First-principles data

gaseous GaCl2(NH2), name: amidodichlorogallium | binary-encounter-Bethe (BEB) theory on G0W0 levels//ωB97X-D3(BJ) (remark: not checked against measurements) | total electron-impact ionization cross section at 12 eV: 0.154 Å² | total electron-impact ionization cross section at 15 eV: 1.70 Å² | total electron-impact ionization cross section at 20 eV: 4.51 Å² | total electron-impact ionization cross section at 30 eV: 8.22 Å² | total electron-impact ionization cross section at 50 eV: 11.2 Å² | total electron-impact ionization cross section at 70 eV: 11.8 Å²
hexagonal lanthanum sesquioxide in P-3m1, Ba replacing La (Ba_La) | r2SCAN with HSE06 band edges (remark: r2SCAN misplaces the host's 4f levels; the host's gap may be too narrow; the carriers probably lie mostly on the host's atoms; this method missed its lab check) | transition level above valence band (+1/-1): 0.96 eV | transition level below conduction band (+1/-1): 4.33 eV
cubic ordered In0.25Al0.75P in P-43m, Ti replacing Al (Ti_Al), ordered alloy | r2SCAN with HSE06 band edges (remark: less sure for a partly filled d or f shell; the host's gap may be too narrow; this method missed its lab check) | transition level above valence band (+1/0): 1.15 eV | transition level below conduction band (+1/0): 1.25 eV | transition level above valence band (0/-1): 2.07 eV | transition level below conduction band (0/-1): 0.33 eV
InP (indium monophosphide), O-O pair (O_P–O_P), charge 0, C2v symmetry, local vibrational mode: the 2nd highest of 5, shared by the defect's O and O | HSE06 at r2SCAN's lattice | harmonic wavenumber (64-site cell, one k-point): 397 cm-1
otherwise H-covered 3C-SiC(001)-2×1, reaction C2H4(g) → C2H4* (addition to dangling bonds; one C atom bonds to the bare site) at a bare Si atom, H on an adjacent Si, 1.52 nm² surface cell | RPBE//r2SCAN+rVV10 (remark: r2SCAN+rVV10 missed its lab check on barriers) | activation barrier (from the adsorbed state): 0.15 eV | transition-state energy (relative to the separated reactants): 0.28 eV | reverse barrier: 0.38 eV | overall barrier (largest rise from any state to a later one): 0.28 eV
excess boron atom in a-TaN, one cell, ground-state site, nearest neighbors Ta at 2.13, 2.14, 2.20, 2.27, 2.31 and 2.42 Å, without ZPE correction | RPBE on rescaled r2SCAN geometries (remark: not checked against measurements; the glass itself settled at a site, which makes this unsure; a most stable site has a host atom moved to another place, and a lower one may have been missed; a learned potential made the glass) | solution energy at the most stable site (per atom, from α-rhombohedral B): -0.75 eV
Si dangling bond (backed by two Si and one Ge) with added F near the interface of nitrided SiO2 on Si0.75Ge0.25(110) strained to Si, depth in Si0.75Ge0.25 = 0.7 Å, relative to interface 1 | hybrid DFT (HSE06) (remark: one site in one model; the site was built around H, so may be tight; a lower structure may be missing; not checked against measurements) | passivation reaction energy (negative if exothermic) exchanging atoms with F2 molecules (Fermi level at mid-gap of Si0.75Ge0.25): -4.81 eV | passivation reaction energy (negative if exothermic) from HF, releasing 1/2 H2 (Fermi level at mid-gap of Si0.75Ge0.25): -1.91 eV
the aqueous cleavage of the Si-N bond of Si(OPO(OH)2)(OH)2-NHSiH3 (a cluster model of nitride in phosphoric acid) by two HF, 3 further explicit waters, etchant at 1 mol/L, its parts already together, associative path | PBE0-D3(BJ)/SMD//B3LYP-D4 (remark: this method missed its lab check; the change with temperature is unreliable; ωB97M-V's Si-N barriers are far below those from measured etch rates) | log10 of the Eyring rate per bond in s⁻¹ (80 °C, 1 mol/L of preassociated etchant): 6.6